Computed values

Within HSE06 on r2SCAN geometries, an O atom (bonded to 1 Ga and 2 Zn; to 1 Ga and 3 Zn without the defect; 1.93 Å from the defect) at interstitial H (charge +1; as a hydroxyl; nearest metals In at 2.6 Å, Zn at 2.6 Å, In at 2.6 Å, Ga at 2.7 Å and Zn at 2.9 Å) in InGaZnO4 quenched into the amorphous state at 3 K ps⁻¹ (remark: such values missed their lab check; a learned potential made the glass; includes a lasting rearrangement of the glass) is found to have a NQCC C_Q for ¹⁷O of 4.27 MHz. Within r2SCAN+rVV10, the Ruddlesden–Popper (RP) compound Sr3Ti2O7 ((001) film at +2% biaxial strain, space group Fmm2) (remark: not checked against measurements; functionals give different space groups) is found to have a fraction of O character at the top of the valence band of 0.98, a Ti contribution to the conduction band minimum of 0.91 and an O contribution to the conduction band minimum of 0.06. the gas-phase dissociative ionization e⁻ + Zr(OH)4 → Zr(OH)3⁺ + OH + 2 e⁻ was studied in r2SCAN-D4//ωB97X-D3(BJ) (remark: not checked against measurements), where its thermochemical threshold at 0 K equals 11.57 eV. w-Al0.954La0.046N with a 180° domain wall on (10-10) (IDB* zigzag inversion boundary, a single random decoration of 216 lattice sites) was studied in r2SCAN on r2SCAN+rVV10 geometries (remark: not checked against measurements), where its EDW equals 213 mJ/m² and its mean barrier for sideways motion of the flat domain wall by one step equals 521 mJ/m². Within r2SCAN on r2SCAN+rVV10 geometries, a Si atom (in C3H9Si; bonded to 3 C, and to O of the surface) of the adsorbed product of the step SiMe3(NMe2) → SiMe3* + NMe2* on bare, unpassivated (-111) surface of the monoclinic polymorph of ZrO2 (0.75 nm⁻² coverage) (remark: the product may have lower forms) is found to have a ground-state q_Bader(Si) of 2.90 e, a final-state Bader charge of Si, including the core-hole charge of 2.23 e and an adsorbate's uptake of Bader electrons in response to core ionisation (overstates the charge transfer) of 0.25. The open step edge parallel to [1-100] between (0001) terraces of Co in P63/mmc (vicinal (11-26), 3.7 Å terraces, step height 1 ML, no reconstruction, avg. of 2 alternating steps) was studied in r2SCAN+rVV10 on rescaled PBEsol geometries (remark: this method missed its lab check), where its ledge formation energy per edge repeat unit equals 821 meV and its step line energy equals 192.3 meV/Å. HfO2 in the tetragonal P42/nmc phase with 3.12% anion-site N substitution and compensating vacancies on 1.56% of the O sites (Hf32O61N2 cell, energetically most favorable orientation of this phase when held to the polar phase's (111) plane at +2% equibiaxial strain) was studied in r2SCAN+rVV10 (remark: the tetragonal cell is distorted, and is tetragonal only on average), where its average dynamical charge of Hf, Born (transverse) equals 5.18 e, its average dynamical charge of O, Born (transverse) equals -2.61 e and its average dynamical charge of N, Born (transverse) equals -3.20 e. Within PBE0-D3(BJ)//ωB97X-D3(BJ), gaseous Co(C2H4)2 (name: bis(ethylene)cobalt) (remark: not checked against measurements) is found to have an adiabatic electron affinity of 0.38 eV and a vertical detachment energy (VDE) of the anion of 0.77 eV. An O atom (neighbours Ga at 1.84 Å (which has 4 O), Ga at 1.88 Å (4 O), Zn at 1.98 Å (4 O); 3.63 Å from the defect) at an O vacancy (charge 0; the missing O was bonded to 2 Ga and 1 Zn; nearest metals Ga at 1.3 Å, Ga at 1.3 Å, Zn at 3.0 Å, Zn at 3.0 Å and Zn at 3.5 Å) in amorphous In-Ga-Zn oxide (In:Ga:Zn = 1:3:6) was studied in DFT-r2SCAN (remark: such values missed their lab check; a learned potential made the glass; includes a lasting rearrangement of the glass), where its NQCC C_Q for ¹⁷O equals 5.70 MHz and its ηQ equals 0.65. Within r2SCAN+rVV10, interstitial tantalum (Ta_{i}) in zinc-blende InAs (remark: the spin is unsure; a lower state may be missing) is found to have an unpaired electron count at charge +4 of 1, an unpaired electron count at charge +3 of 0.0 and an on-site magnetic moment of Ta in the +4 charge state, integrated over the PAW sphere of 0.41 μ_B. Within ωB97X-D3(BJ), gaseous Mo(CO)5(PH3)⁻ (doublet, anion of: pentacarbonyl(phosphine)molybdenum) (remark: the ion is at best metastable) is found to have a zero-point energy correction of 1.771 eV. Within rev-vdW-DF2, detachment of P(CH3)3 from the Cu adatom of Cu(P(CH3)3)* on Cu(111), with P(CH3)3 remaining on the surface is found to have a copper-phosphorus distance in the activated complex (bond being broken) of 2.43 Å, a magnitude of the TS imaginary frequency with the slab atoms held fixed of 86 1/cm, a net Bader charge on the adsorbate in the activated complex of 0.22 e and a ZPVE correction to the forward barrier height of -0.03 eV. HfCl4 adsorbed on bare Si0.5Ge0.5(100), with buckled dimers (p(2×2)) (coverage 0.82 per nm², intact) was studied in rev-vdW-DF2//r2SCAN+rVV10 (remark: the same calculation in r2SCAN+rVV10 missed its lab check; one random arrangement of the alloy), where its adsorbate binding energy Eb (more negative = stronger binding) equals -1.16 eV. an isolated Zn⁰–Pb⁰ atom pair (lowest potential curve found, separated-atom asymptote set to zero) was studied in scalar-relativistic CCSD(T) (remark: not checked against measurements), where its interaction energy at a separation of 0.8 Å equals 531.5 eV, its interaction energy at a separation of 0.9 Å equals 331.3 eV and its interaction energy at a separation of 1 Å equals 209.6 eV. WSi2 in I4/mmm (C11b-type structure, isotropic in-plane tensile strain in (001), perpendicular lattice spacing optimized) was studied in DFT-r2SCAN, where its d(Si–Si) of the most stretched bond at a biaxial strain of 10% equals 2.824 Å and its d(Si–Si) of the most stretched bond at a biaxial strain of 12% equals 2.864 Å. Within transition-state theory on r2SCAN+rVV10, a single Co atom adsorbed on clean orthorhombic NiSi(010) (Pnma axes, b shortest) (remark: this method missed its lab check on barriers; functionals disagree on its spin; the thin slab distorts; the surface is metastable, as it has a lower form; the prefactor is assumed, and may be tenfold off) is found to have a single-path hopping rate in the second most favorable direction at 25 °C of 2.7e-21 s⁻¹, a single-path hopping rate in the second most favorable direction at 100 °C of 1.5e-14 s⁻¹, a single-path hopping rate in the second most favorable direction at 250 °C of 6.8e-07 s⁻¹ and a single-path hopping rate in the second most favorable direction at 400 °C of 0.012 s⁻¹. the gas-phase dissociative ionization e⁻ + HfCp2F2 → HfCpF2⁺ + Cp + 2 e⁻ was studied in PBE0-D3(BJ)//ωB97X-D3(BJ) (remark: not checked against measurements), where its thermochemical threshold at 0 K equals 10.61 eV. gaseous Cr(guan)3 (guan: N,N'-diisopropyl-2-dimethylamidoguanidinato) was studied in PBE0-D3(BJ), where its shortest Cr-N bond length (center to ligand) equals 2.039 Å, its maximum centre–ligand Cr–N bond distance equals 2.086 Å, its IAO partial charge of the central Cr atom equals 1.35 e and its central-atom Cr charge from Bader charge analysis equals 1.76 e. A Ga atom (bonded to 4 O at 1.81 to 1.94 Å) in amorphous phase of In-Ga-Zn-O with 3:2:1 cation stoichiometry (melt-quench model no. 1, without defects) was studied in HSE06 on r2SCAN geometries (remark: such values missed their lab check; a learned potential made the glass), where its ⁷¹Ga quadrupole coupling constant (C_Q) equals -23.5 MHz. Within PBEsol ΔSCF on r2SCAN geometries, an O atom (bonded to 1 Hf at 2.01 Å and 2 W at 2.02 to 2.09 Å; 2.6 Å from the defect's centre; 1.6 Å into the monoclinic HfO2(010) from the electrode's outer plane) at interstitial N (1.7 Å into the monoclinic HfO2(010) from the electrode's outer plane) in a stack of metal-insulator-metal stack (monoclinic HfO2(010), W(110) electrodes, O excess of 5.6 atoms/nm²) (remark: atoms' shifts narrowly missed their lab check; one small model of the interface; atoms move off their sites) is found to have an O 1s core-level shift relative to the same atom in the defect-free structure of -0.50 eV, an O 1s initial-state shift referenced to the same atom without the defect of -0.21 eV and a final-state (screening) contribution to the O 1s binding energy shift relative to the same atom in the defect-free structure of -0.29 eV. Within a collision-limit estimate on ωB97M-V//PBE0-D3(BJ), the gas-phase reaction ZnH(OH) → ZnH + OH (remark: not checked against measurements) is found to have a maximum possible log10 k∞ at 200 °C, k∞ in s⁻¹ of -30.0, a maximum possible log10 k∞ at 300 °C, k∞ in s⁻¹ of -21.8 and a maximum possible log10 k∞ at 400 °C, k∞ in s⁻¹ of -16.0. Within DFT-r2SCAN, an O vacancy occupied by two H in amorphous In-Ga-Zn oxide with In:Ga:Zn = 3:1:2 (Fermi level at the conduction band minimum (CBM), statistics over 7 possible electron trap sites) (remark: a learned potential made the glass; not checked against measurements) is found to have a proportion of sites with equilibrium charge state +2 of 100 %. Co on Al's site in α-Al2O3 in R-3c was studied in DFT-r2SCAN, where its Q_Bader(Co), q = +2 equals 1.76 e, its Q_Bader(Co), q = +1 equals 1.69 e, its Q_Bader(Co), q = 0 equals 1.49 e, its Q_Bader(Co), q = -1 equals 1.34 e and its Q_Bader(Co), q = -2 equals 0.75 e. Within CCSD(T)-corrected RPA+rSE//r2SCAN+rVV10, GaMe3 adsorbed on α-cristobalite SiO2(101) with 2.4 OSiMe3 and 2.4 OH per nm² (non-dissociative adsorption, θ = 0.61 nm⁻²) (remark: not checked against measurements; distant slab atoms move, so it may depend on the cell's size; one of several forms of this termination) is found to have an adsorbate binding energy Eb (more negative = stronger binding) of -0.61 eV.